According to r2SCAN, bromine in an interstitial position (Brᵢ) in wolframite-type scandium orthoniobate has a net spin moment change of the simulation cell after inserting one bromine atom of 1 μB.

According to r2SCAN, bromine in an interstitial position (Brᵢ) in tetragonal HfN₅Y₄ (#87) has a net spin moment change of the simulation cell after inserting one bromine atom of 0.00 μB.

According to r2SCAN, bromine in an interstitial position (Brᵢ) in tetragonal F₂Fe₂OSe₂Sr₂ (#139) has a net spin moment change of the simulation cell after inserting one bromine atom of 1 μB.

At the r2SCAN level, bromine in an interstitial position (Brᵢ) in rhombohedral CHf₅N₄ (#166) shows a net spin moment change of the simulation cell after inserting one bromine atom of 0.00 μB.